rhombohedral TmNpO₄ (space group R3̄m) | r2SCAN meta-GGA | electron effective mass for density of states calculations: 7.4 m_0 | conduction band effective density of states N_c at 300 K: 5.1e+20 cm^-3 | energy difference from the first conduction band to the next with the same spin: 0.09 eV | energy of the opposite-spin conduction band minimum above the CBM: 0.73 eV | hole effective mass m_h*: 2.4 m_0 | effective hole mass for density of states calculations: 1.5 m_0
triclinic C₁₆H₁₄N₄NiO₆S₄ (space group P1̄) | r2SCAN+rVV10 | electron effective mass for density of states calculations: 3.9 m_0 | conduction band effective density of states N_c at 300 K: 1.9e+20 cm^-3 | energy offset of the second conduction band from the first: 0.21 eV | hole effective mass m_h*: 20 m_0 | effective hole mass for density of states calculations: 9.2 m_0 | effective density of states in the valence band at 300 K: 7e+20 cm^-3
orthorhombic RaSrTa₂O₇ (space group Immm) | r2SCAN meta-GGA | electron effective mass for density of states calculations: 1.2 m_0 | conduction band effective density of states N_c at 300 K: 3.5e+19 cm^-3 | energy offset of the second conduction band from the first: 0.10 eV | hole effective mass m_h*: 2.6 m_0 | effective hole mass for density of states calculations: 5.2 m_0 | effective density of states in the valence band at 300 K: 3e+20 cm^-3
monoclinic Rb₃LaTm₂S₆ (space group C2/m) | r2SCAN+rVV10 | electron effective mass for density of states calculations: 1.3 m_0 | conduction band effective density of states N_c at 300 K: 3.8e+19 cm^-3 | energy offset of the second conduction band from the first: 0.42 eV | hole effective mass m_h*: 1.1 m_0 | effective hole mass for density of states calculations: 1.9 m_0 | effective density of states in the valence band at 300 K: 6.8e+19 cm^-3
tetragonal Rb₂CoF₄ (space group I4/mmm) | r2SCAN+U | electron effective mass for density of states calculations: 31 m_0 | conduction band effective density of states N_c at 300 K: 4.3e+21 cm^-3 | energy difference from the first conduction band to the next with the same spin: 0.69 eV | hole effective mass m_h*: 26 m_0 | effective hole mass for density of states calculations: 16 m_0 | effective density of states in the valence band at 300 K: 1.6e+21 cm^-3
monoclinic RbKAgSb (space group P2₁/m) | r2SCAN+rVV10 | electron effective mass for density of states calculations: 0.49 m_0 | conduction band effective density of states N_c at 300 K: 8.6e+18 cm^-3 | energy offset of the second conduction band from the first: 0.35 eV | hole effective mass m_h*: 3.0 m_0 | effective hole mass for density of states calculations: 4.1 m_0 | effective density of states in the valence band at 300 K: 2.1e+20 cm^-3
orthorhombic ordered RbGa₀.₅Al₀.₅Se₂ (space group Fddd) | r2SCAN+rVV10 | electron effective mass for density of states calculations: 1.3 m_0 | conduction band effective density of states N_c at 300 K: 3.8e+19 cm^-3 | energy offset of the second conduction band from the first: 0.10 eV | hole effective mass m_h*: 1.5 m_0 | effective hole mass for density of states calculations: 1.7 m_0 | effective density of states in the valence band at 300 K: 5.7e+19 cm^-3
rhombohedral SrCaAsBr (space group R3m) | r2SCAN+rVV10 | electron effective mass for density of states calculations: 1.1 m_0 | conduction band effective density of states N_c at 300 K: 2.9e+19 cm^-3 | energy offset of the second conduction band from the first: 1.45 eV | hole effective mass m_h*: 2.1 m_0 | effective hole mass for density of states calculations: 3.1 m_0 | effective density of states in the valence band at 300 K: 1.4e+20 cm^-3
Ag(AsF6)F (space group Imma) | r2SCAN meta-GGA | electron effective mass for density of states calculations: 7.4 m_0 | conduction band effective density of states N_c at 300 K: 5.1e+20 cm^-3 | energy difference from the first conduction band to the next with the same spin: 4.08 eV | hole effective mass m_h*: 13 m_0 | effective hole mass for density of states calculations: 21 m_0 | effective density of states in the valence band at 300 K: 2.5e+21 cm^-3
rhombohedral BiZn₂SbO₆ (space group R3) | r2SCAN meta-GGA | electron effective mass for density of states calculations: 0.41 m_0 | conduction band effective density of states N_c at 300 K: 6.5e+18 cm^-3 | energy offset of the second conduction band from the first: 2.57 eV | hole effective mass m_h*: 1.6 m_0 | effective hole mass for density of states calculations: 3.5 m_0 | effective density of states in the valence band at 300 K: 1.6e+20 cm^-3
rhombohedral Na₃DyBr₆ (space group R3) | r2SCAN+rVV10 | electron effective mass for density of states calculations: 7.8 m_0 | conduction band effective density of states N_c at 300 K: 5.5e+20 cm^-3 | energy offset of the second conduction band from the first: 0.02 eV | hole effective mass m_h*: 4.3 m_0 | effective hole mass for density of states calculations: 4.5 m_0 | effective density of states in the valence band at 300 K: 2.4e+20 cm^-3
monoclinic Sr₂YWO₆ (space group C2/m) | r2SCAN+U | electron effective mass for density of states calculations: 2.3 m_0 | conduction band effective density of states N_c at 300 K: 8.5e+19 cm^-3 | energy difference from the first conduction band to the next with the same spin: 0.11 eV | hole effective mass m_h*: 5.6 m_0 | effective hole mass for density of states calculations: 7.7 m_0 | effective density of states in the valence band at 300 K: 5.4e+20 cm^-3
CsK(NO3)2 (space group C2/c) | r2SCAN meta-GGA | electron effective mass for density of states calculations: 2.6 m_0 | conduction band effective density of states N_c at 300 K: 1.1e+20 cm^-3 | energy offset of the second conduction band from the first: 0.20 eV | hole effective mass m_h*: 11 m_0 | effective hole mass for density of states calculations: 10 m_0 | effective density of states in the valence band at 300 K: 8.5e+20 cm^-3
orthorhombic K₂LiScP₂ (space group Ibam) | r2SCAN+rVV10 | electron effective mass for density of states calculations: 3.5 m_0 | conduction band effective density of states N_c at 300 K: 1.6e+20 cm^-3 | energy offset of the second conduction band from the first: 0.15 eV | hole effective mass m_h*: 0.87 m_0 | effective hole mass for density of states calculations: 1.8 m_0 | effective density of states in the valence band at 300 K: 5.9e+19 cm^-3
MoSb4O12 (space group I4/mmm) | r2SCAN+U | electron effective mass for density of states calculations: 0.47 m_0 | conduction band effective density of states N_c at 300 K: 8e+18 cm^-3 | energy difference from the first conduction band to the next with the same spin: 0.83 eV | hole effective mass m_h*: 4.3 m_0 | effective hole mass for density of states calculations: 8.2 m_0 | effective density of states in the valence band at 300 K: 5.9e+20 cm^-3
monoclinic LaTi₃O₇ (space group P2₁/m) | r2SCAN+U | electron effective mass for density of states calculations: 6.3 m_0 | conduction band effective density of states N_c at 300 K: 4e+20 cm^-3 | energy difference from the first conduction band to the next with the same spin: 0.00 eV | hole effective mass m_h*: 14 m_0 | effective hole mass for density of states calculations: 11 m_0 | effective density of states in the valence band at 300 K: 9.5e+20 cm^-3